Within r2SCAN + transition-state theory with r2SCAN vibrations, Rh2Si (Pnma) (stoichiometric crystal) (remark: this method missed its lab check on diffusion in compounds; a lower path may exist) is found to have a diffusion activation energy Q of Si along [010] for net transport, not tracer diffusion, at 300 °C of 3.81 eV, a lg D of Si parallel to b at 100 °C, mass-transport diffusivity rather than tracer diffusivity, D in cm² s⁻¹ of -52.0, a lg D of Si parallel to b at 300 °C, mass-transport diffusivity rather than tracer diffusivity, D in cm² s⁻¹ of -34.0, a lg D of Si parallel to b at 400 °C, mass-transport diffusivity rather than tracer diffusivity, D in cm² s⁻¹ of -29.0, a pre-exponential factor of the net-transport (non-tracer) diffusion coefficient of Si along the b axis of 0.4 cm²/s and an activation volume for net-transport (non-tracer) diffusion of Si along the b axis of 1.25 atomic volumes.

ZrSi (Cmcm) (0.2 at.% excess Si) was studied in RPBE + transition-state theory with r2SCAN vibrations (remark: the same calculation in r2SCAN missed its lab check on diffusion in compounds; a lower path may exist), where its activation energy for net-transport (non-tracer) diffusion of Si along the c axis at 300 °C equals 3.07 eV, its log10 of the mass-transport (non-tracer) diffusion coefficient of Si along the c axis in cm²/s at 100 °C equals -47.5, its log10 of the mass-transport (non-tracer) diffusion coefficient of Si along the c axis in cm²/s at 300 °C equals -33.1 and its log10 of the mass-transport (non-tracer) diffusion coefficient of Si along the c axis in cm²/s at 400 °C equals -29.0.

Within r2SCAN + transition-state theory with r2SCAN vibrations, TaSi2 (P6222) (Ta-rich by 0.2 at.%) (remark: this method missed its lab check on diffusion in compounds; a lower path may exist) is found to have an activation energy for net-transport (non-tracer) diffusion of Si along the c axis at 300 °C of 1.74 eV, a log10 of the mass-transport (non-tracer) diffusion coefficient of Si along the c axis in cm²/s at 100 °C of -26.8, a log10 of the mass-transport (non-tracer) diffusion coefficient of Si along the c axis in cm²/s at 300 °C of -18.8, a log10 of the mass-transport (non-tracer) diffusion coefficient of Si along the c axis in cm²/s at 400 °C of -16.5, a pre-exponential factor of the net-transport (non-tracer) diffusion coefficient of Si along the c axis of 0.0003 cm²/s and an activation volume ΔV* of the net-transport diffusion coefficient of Si along c (not the tracer coefficient) of 0.38 atomic volumes.

ZrSi2 (Cmcm) (Zr-rich by 0.2 at.%) was studied in PBEsol + transition-state theory with r2SCAN vibrations (remark: the same calculation in r2SCAN missed its lab check on diffusion in compounds; a lower path may exist), where its activation energy for net-transport (non-tracer) diffusion of Si along the c axis at 300 °C equals 0.55 eV, its log10 of the mass-transport (non-tracer) diffusion coefficient of Si along the c axis in cm²/s at 100 °C equals -11.3, its log10 of the mass-transport (non-tracer) diffusion coefficient of Si along the c axis in cm²/s at 300 °C equals -8.7 and its log10 of the mass-transport (non-tracer) diffusion coefficient of Si along the c axis in cm²/s at 400 °C equals -8.0.

Pt2Si (I4/mmm) (0.2 at.% excess Pt) was studied in r2SCAN + transition-state theory with r2SCAN vibrations (remark: this method missed its lab check on diffusion in compounds; a lower path may exist), where its activation energy for net-transport (non-tracer) diffusion of Si in the basal plane at 300 °C equals 2.75 eV, its log10 of the mass-transport (not tracer) diffusion coefficient of Si in cm²/s at 100 °C in the basal plane equals -40.2, its log10 of the mass-transport (not tracer) diffusion coefficient of Si in cm²/s at 300 °C in the basal plane equals -27.2, its log10 of the mass-transport (not tracer) diffusion coefficient of Si in cm²/s at 400 °C in the basal plane equals -23.6, its basal-plane Arrhenius prefactor of the net-transport diffusivity of Si, not tracer equals 0.0009 cm²/s and its ΔV* for Si diffusion ⊥ c (net transport, not tracer) equals 0.69 atomic volumes.

CaSi2 (R-3m) (Ca-rich by 0.2 at.%) was studied in RPBE + transition-state theory with r2SCAN vibrations (remark: the same calculation in r2SCAN missed its lab check on diffusion in compounds; a lower path may exist; may not be converged with the cell's size), where its activation energy for net-transport (non-tracer) diffusion of Si along the c axis at 300 °C equals 3.32 eV, its log10 of the mass-transport (non-tracer) diffusion coefficient of Si along the c axis in cm²/s at 100 °C equals -54.3, its log10 of the mass-transport (non-tracer) diffusion coefficient of Si along the c axis in cm²/s at 300 °C equals -36.7 and its log10 of the mass-transport (non-tracer) diffusion coefficient of Si along the c axis in cm²/s at 400 °C equals -32.4.

Within PBEsol + transition-state theory with r2SCAN vibrations, HfSi (Pnma) (stoichiometric composition) (remark: the same calculation in r2SCAN missed its lab check on diffusion in compounds; a lower path may exist) is found to have a diffusion activation energy Q of Si along [010] for net transport, not tracer diffusion, at 300 °C of 3.21 eV, a lg D of Si parallel to b at 100 °C, mass-transport diffusivity rather than tracer diffusivity, D in cm² s⁻¹ of -45.0, a lg D of Si parallel to b at 300 °C, mass-transport diffusivity rather than tracer diffusivity, D in cm² s⁻¹ of -29.9 and a lg D of Si parallel to b at 400 °C, mass-transport diffusivity rather than tracer diffusivity, D in cm² s⁻¹ of -25.7.

HfSi2 (Cmcm) (0.2 at.% excess Hf) was studied in r2SCAN + transition-state theory with r2SCAN vibrations (remark: this method missed its lab check on diffusion in compounds; a lower path may exist), where its -d ln D/d(1/kBT) at 300 °C, D being the net-transport (not tracer) diffusivity of Si along a equals 1.55 eV, its log10 D_Si (cm²/s) at 100 °C, ∥ a, net transport, not tracer equals -24.3, its log10 D_Si (cm²/s) at 300 °C, ∥ a, net transport, not tracer equals -17.0, its log10 D_Si (cm²/s) at 400 °C, ∥ a, net transport, not tracer equals -14.9, its Arrhenius prefactor of the a-axis net-transport (non-tracer) diffusivity of Si equals 0.0005 cm²/s and its activation volume for net-transport (non-tracer) diffusion of Si along the a axis equals 0.12 atomic volumes.

Within r2SCAN + transition-state theory with r2SCAN vibrations, RhSi (P213) (stoichiometric crystal) (remark: this method missed its lab check on diffusion in compounds; a lower path may exist) is found to have a local Arrhenius slope at 300 °C, as an activation energy, of the net-transport (not tracer) diffusivity of Si of 1.83 eV, a lg D of Si at 100 °C, mass-transport diffusivity rather than tracer diffusivity, D in cm² s⁻¹ of -25.6, a lg D of Si at 300 °C, mass-transport diffusivity rather than tracer diffusivity, D in cm² s⁻¹ of -16.9, a lg D of Si at 400 °C, mass-transport diffusivity rather than tracer diffusivity, D in cm² s⁻¹ of -14.6, a frequency factor D0 for net Si transport (not the tracer value) of 0.1 cm²/s and an activation volume describing the pressure dependence of the net-transport, non-tracer diffusivity of Si of 1.08 atomic volumes.

Within PBEsol + transition-state theory with r2SCAN vibrations, RuSi (Pm-3m) (stoichiometric composition) (remark: the same calculation in r2SCAN missed its lab check on diffusion in compounds; a lower path may exist) is found to have a local Arrhenius slope at 300 °C, as an activation energy, of the net-transport (not tracer) diffusivity of Si of 2.84 eV, a lg D of Si at 100 °C, mass-transport diffusivity rather than tracer diffusivity, D in cm² s⁻¹ of -38.7, a lg D of Si at 300 °C, mass-transport diffusivity rather than tracer diffusivity, D in cm² s⁻¹ of -25.3 and a lg D of Si at 400 °C, mass-transport diffusivity rather than tracer diffusivity, D in cm² s⁻¹ of -21.6.

TiSi (Pnma) (stoichiometric composition) was studied in r2SCAN + transition-state theory with r2SCAN vibrations (remark: this method missed its lab check on diffusion in compounds; leaves out a mechanism that could be faster; a lower path may exist), where its activation energy for net-transport (non-tracer) diffusion of Si along the c axis at 300 °C equals 5.23 eV, its log10 of the mass-transport (non-tracer) diffusion coefficient of Si along the c axis in cm²/s at 100 °C equals -70.2, its log10 of the mass-transport (non-tracer) diffusion coefficient of Si along the c axis in cm²/s at 300 °C equals -45.6, its log10 of the mass-transport (non-tracer) diffusion coefficient of Si along the c axis in cm²/s at 400 °C equals -38.8, its pre-exponential factor of the net-transport (non-tracer) diffusion coefficient of Si along the c axis equals 2 cm²/s and its activation volume ΔV* of the net-transport diffusion coefficient of Si along c (not the tracer coefficient) equals 1.35 atomic volumes.

Within RPBE + transition-state theory with r2SCAN vibrations, NiSi (Pnma) (0.2 at.% excess Ni) (remark: the same calculation in r2SCAN missed its lab check on diffusion in compounds; a lower path may exist) is found to have a -d ln D/d(1/kBT) at 300 °C, D being the net-transport (not tracer) diffusivity of Si along a of 1.91 eV, a log10 D_Si (cm²/s) at 100 °C, ∥ a, net transport, not tracer of -28.0, a log10 D_Si (cm²/s) at 300 °C, ∥ a, net transport, not tracer of -19.0 and a log10 D_Si (cm²/s) at 400 °C, ∥ a, net transport, not tracer of -16.6.

Ti5Si3 (P63/mcm) (Si-rich by 0.2 at.%) was studied in RPBE + transition-state theory with r2SCAN vibrations (remark: the same calculation in r2SCAN missed its lab check on diffusion in compounds; a lower path may exist), where its activation energy for net-transport (non-tracer) diffusion of Si along the c axis at 300 °C equals 2.37 eV, its log10 of the mass-transport (non-tracer) diffusion coefficient of Si along the c axis in cm²/s at 100 °C equals -34.3, its log10 of the mass-transport (non-tracer) diffusion coefficient of Si along the c axis in cm²/s at 300 °C equals -23.1 and its log10 of the mass-transport (non-tracer) diffusion coefficient of Si along the c axis in cm²/s at 400 °C equals -20.0.

TiSi2 (Cmcm) (stoichiometric crystal) was studied in RPBE + transition-state theory with r2SCAN vibrations (remark: the same calculation in r2SCAN missed its lab check on diffusion in compounds; leaves out a mechanism that could be faster; a lower path may exist), where its activation energy for net-transport (non-tracer) diffusion of Si along the c axis at 300 °C equals 1.07 eV, its log10 of the mass-transport (non-tracer) diffusion coefficient of Si along the c axis in cm²/s at 100 °C equals -16.9, its log10 of the mass-transport (non-tracer) diffusion coefficient of Si along the c axis in cm²/s at 300 °C equals -11.9 and its log10 of the mass-transport (non-tracer) diffusion coefficient of Si along the c axis in cm²/s at 400 °C equals -10.5.

NiSi2 (Fm-3m) (Ni-rich by 0.2 at.%) was studied in RPBE + transition-state theory with r2SCAN vibrations (remark: the same calculation in r2SCAN missed its lab check on diffusion in compounds; which defect holds an off-stoichiometry is unsure; leaves out a mechanism that could be faster), where its local Arrhenius slope at 300 °C, as an activation energy, of the net-transport (not tracer) diffusivity of Si equals 1.58 eV, its lg D of Si at 100 °C, mass-transport diffusivity rather than tracer diffusivity, D in cm² s⁻¹ equals -24.1, its lg D of Si at 300 °C, mass-transport diffusivity rather than tracer diffusivity, D in cm² s⁻¹ equals -16.7 and its lg D of Si at 400 °C, mass-transport diffusivity rather than tracer diffusivity, D in cm² s⁻¹ equals -14.6.

PdSi (Pnma) (0.2 at.% excess Pd) was studied in r2SCAN + transition-state theory with r2SCAN vibrations (remark: this method missed its lab check on diffusion in compounds; a lower path may exist), where its diffusion activation energy Q of Si along [010] for net transport, not tracer diffusion, at 300 °C equals 0.93 eV, its lg D of Si parallel to b at 100 °C, mass-transport diffusivity rather than tracer diffusivity, D in cm² s⁻¹ equals -16.4, its lg D of Si parallel to b at 300 °C, mass-transport diffusivity rather than tracer diffusivity, D in cm² s⁻¹ equals -12.0, its lg D of Si parallel to b at 400 °C, mass-transport diffusivity rather than tracer diffusivity, D in cm² s⁻¹ equals -10.8, its pre-exponential factor of the net-transport (non-tracer) diffusion coefficient of Si along the b axis equals 0.0001 cm²/s and its activation volume for net-transport (non-tracer) diffusion of Si along the b axis equals 0.28 atomic volumes.

Within r2SCAN + transition-state theory with r2SCAN vibrations, Mo3Si (Pm-3n) (Si-rich by 0.2 at.%) (remark: this method missed its lab check on diffusion in compounds; a lower path may exist) is found to have a local Arrhenius slope at 300 °C, as an activation energy, of the net-transport (not tracer) diffusivity of Si of 3.04 eV, a lg D of Si at 100 °C, mass-transport diffusivity rather than tracer diffusivity, D in cm² s⁻¹ of -45.9, a lg D of Si at 300 °C, mass-transport diffusivity rather than tracer diffusivity, D in cm² s⁻¹ of -31.6, a lg D of Si at 400 °C, mass-transport diffusivity rather than tracer diffusivity, D in cm² s⁻¹ of -27.6, a frequency factor D0 for net Si transport (not the tracer value) of 1e-05 cm²/s and an activation volume describing the pressure dependence of the net-transport, non-tracer diffusivity of Si of 0.77 atomic volumes.

Ru2Si (Pnma) (stoichiometric composition) was studied in PBEsol + transition-state theory with r2SCAN vibrations (remark: the same calculation in r2SCAN missed its lab check on diffusion in compounds; a lower path may exist), where its activation energy for net-transport (non-tracer) diffusion of Si along the c axis at 300 °C equals 4.01 eV, its log10 of the mass-transport (non-tracer) diffusion coefficient of Si along the c axis in cm²/s at 100 °C equals -53.9, its log10 of the mass-transport (non-tracer) diffusion coefficient of Si along the c axis in cm²/s at 300 °C equals -35.0 and its log10 of the mass-transport (non-tracer) diffusion coefficient of Si along the c axis in cm²/s at 400 °C equals -29.8.

Pd2Si (P-62m) (Pd-rich by 0.2 at.%) was studied in PBEsol + transition-state theory with r2SCAN vibrations (remark: the same calculation in r2SCAN missed its lab check on diffusion in compounds; a lower path may exist; may not be converged with the cell's size; the crystal distorts easily, so it may depend on the cell), where its activation energy for net-transport (non-tracer) diffusion of Si in the basal plane at 300 °C equals 2.42 eV.

Within RPBE + transition-state theory with r2SCAN vibrations, ScSi (Cmcm) (stoichiometric composition) (remark: the same calculation in r2SCAN missed its lab check on diffusion in compounds; a lower path may exist) is found to have a -d ln D/d(1/kBT) at 300 °C, D being the net-transport (not tracer) diffusivity of Si along a of 4.46 eV, a log10 D_Si (cm²/s) at 100 °C, ∥ a, net transport, not tracer of -59.5, a log10 D_Si (cm²/s) at 300 °C, ∥ a, net transport, not tracer of -38.4 and a log10 D_Si (cm²/s) at 400 °C, ∥ a, net transport, not tracer of -32.6.

Within PBEsol + transition-state theory with r2SCAN vibrations, CaSi (Cmcm) (Si-rich by 0.2 at.%) (remark: the same calculation in r2SCAN missed its lab check on diffusion in compounds; a lower path may exist) is found to have a diffusion activation energy Q of Si along [010] for net transport, not tracer diffusion, at 300 °C of 1.47 eV, a lg D of Si parallel to b at 100 °C, mass-transport diffusivity rather than tracer diffusivity, D in cm² s⁻¹ of -23.5, a lg D of Si parallel to b at 300 °C, mass-transport diffusivity rather than tracer diffusivity, D in cm² s⁻¹ of -17.1 and a lg D of Si parallel to b at 400 °C, mass-transport diffusivity rather than tracer diffusivity, D in cm² s⁻¹ of -15.0.

W5Si3 (I4/mcm) (W-rich by 0.2 at.%) was studied in RPBE + transition-state theory with r2SCAN vibrations (remark: the same calculation in r2SCAN missed its lab check on diffusion in compounds; leaves out a mechanism that could be faster; a lower path may exist), where its activation energy for net-transport (non-tracer) diffusion of Si in the basal plane at 300 °C equals 5.23 eV, its log10 of the mass-transport (not tracer) diffusion coefficient of Si in cm²/s at 100 °C in the basal plane equals -73.2, its log10 of the mass-transport (not tracer) diffusion coefficient of Si in cm²/s at 300 °C in the basal plane equals -48.6 and its log10 of the mass-transport (not tracer) diffusion coefficient of Si in cm²/s at 400 °C in the basal plane equals -41.8.

LuSi (Cmcm) (stoichiometric composition) was studied in RPBE + transition-state theory with r2SCAN vibrations (remark: the same calculation in r2SCAN missed its lab check on diffusion in compounds; a lower path may exist), where its activation energy for net-transport (non-tracer) diffusion of Si along the c axis at 300 °C equals 2.62 eV, its log10 of the mass-transport (non-tracer) diffusion coefficient of Si along the c axis in cm²/s at 100 °C equals -36.5, its log10 of the mass-transport (non-tracer) diffusion coefficient of Si along the c axis in cm²/s at 300 °C equals -24.2 and its log10 of the mass-transport (non-tracer) diffusion coefficient of Si along the c axis in cm²/s at 400 °C equals -20.7.

LaSi2 (I41/amd) (0.2 at.% excess Si) was studied in PBEsol + transition-state theory with r2SCAN vibrations (remark: the same calculation in r2SCAN missed its lab check on diffusion in compounds; leaves out a mechanism that could be faster; a lower path may exist), where its activation energy for net-transport (non-tracer) diffusion of Si along the c axis at 300 °C equals 1.76 eV, its log10 of the mass-transport (non-tracer) diffusion coefficient of Si along the c axis in cm²/s at 100 °C equals -24.0, its log10 of the mass-transport (non-tracer) diffusion coefficient of Si along the c axis in cm²/s at 300 °C equals -15.7 and its log10 of the mass-transport (non-tracer) diffusion coefficient of Si along the c axis in cm²/s at 400 °C equals -13.4.